Calculated properties

Compound	Space group	System	Functional	Remark	Surface energy per unit area [J/m²]	observed
ThCr2Si2-type SmCo2Si2	-	(116)-oriented surface, nonmagnetic calculation	r²SCAN	-	1.93	-
ZnAlSbS	R3m	(11-20)-oriented surface	r²SCAN+rVV10	-	0.48	-
Ni2Ga	P63/mmc	(21-30) surface, no spin	r²SCAN	-	1.94	-
Er3CuAu2Al3	P-62m	(11-20) surface	r²SCAN	-	1.38	-
GdZn3	Pnma	(001) surface	r²SCAN	-	1.29	-
Zn15RhO16	Cm	(010)-oriented surface	r²SCAN	-	1.09	-
Pt2CuSn4	R-3m	(0001)-oriented surface	r²SCAN+rVV10	-	0.51	-
Sr8Cr7O28(SeO4)	P1	(-111)-oriented surface, nonmagnetic calculation	r²SCAN	-	0.37	-
Mg24CdZn4Ni3O32	I4/mmm	(100)-oriented surface	r²SCAN+U	-	1.02	-
Ag2GaTe3	Cc	(11-1) surface	r²SCAN+rVV10	-	0.41	-
NaCa8SmTi10Si10O50	P1	(01-1)-oriented surface	r²SCAN	perhaps lowered by a distortion	1.58	-
FeNiPt2	P4/mmm	(110) surface	r²SCAN	-	2.32	-
CaZnSn	P63mc	(10-13)-oriented surface	r²SCAN	-	0.91	-
CoNi3Ge4	Pm	(001)-oriented surface, nonmagnetic calculation	PBEsol	-	1.68	-
Hf3Si	P42/n	(001)-oriented surface	r²SCAN+rVV10	-	2.34	-
YAsO3	P21/m	(010)-oriented surface	r²SCAN	perhaps lowered by a distortion	0.48	-
BiTe (bismuth monotelluride)	P-3m1	(0001)-oriented surface	r²SCAN+D4	-	0.13	-
Fe3Sn4	C2/m	(510)-oriented surface	RPBE	-	0.79	-
CaGaO(BO3)	Ccc2	(010)-oriented surface	r²SCAN	-	0.42	-
Ho2Sn2O7	Fd-3m	(211) surface	r²SCAN	may be polar	1.99	-
WZ indium monophosphide	-	(10-10)-oriented surface	r²SCAN+rVV10	-	0.75	InP (F-43m): surface energy = 0.86 J/m² (single crystal, (110) face, indentation bend fracture)
PrTh	R-3m	(01-12) surface	r²SCAN	-	1.00	-
MgHf2N3	Pnma	(010)-oriented surface	r²SCAN	-	1.53	-
Th5AsS4	Immm	(103)-oriented surface	PBEsol	-	1.20	-